Calculated properties

optB88-vdW//rev-vdW-DF2 run on CCHNHC(ads) → CCHNC(ads) + H(ads) on the Ni(111) surface (remark: not checked against measurements) finished: energy change of the surface reaction, each species adsorbed on its own = 0.06 eV
rev-vdW-DF2//r2SCAN+rVV10 run on GaEt3 adsorbed on α-cristobalite SiO2(101) with 2.4 OSiMe3 and 2.4 OH per nm², coverage 0.61 per nm², intact (remark: not checked against measurements; distant slab atoms move, so it may depend on the cell's size; one of several forms of this termination) finished: adsorption energy (negative if bound) = -0.56 eV
PBEsol ΔSCF on r2SCAN+rVV10 geometries run on (0001) surface of 4H-SiC with every top-layer Si atom terminated by a single OH, O atom (in ClMoO2; bonded to Mo; accepting an H bond from O; one of 2 alike) of the adsorbed product of the step O-H* + MoO2Cl2 → O-MoO2Cl* + HCl, coverage 1.02 per nm² (remark: its lab check passed, but had no case like this; an idealized termination; the product may have lower forms; less sure, as electrons probably drifted into a level that the hole pulls down) finished: O 1s binding energy (referenced to the vacuum level of the adsorbate-free surface, calibrated to one measured line) = 535.41 eV
rev-vdW-DF2 run on surface reaction AlH(CH3)2Cl* + Ti(CH3)Cl2* → Ti(CH3)2Cl2* + AlH(CH3)Cl* on the Al-terminated γ-TiAl(110) surface (remark: this method puts whole depositions too far uphill; a bond is so stretched that an adsorbate may be little more than its pieces) finished: energy change of the surface reaction, each species adsorbed on its own = -0.36 eV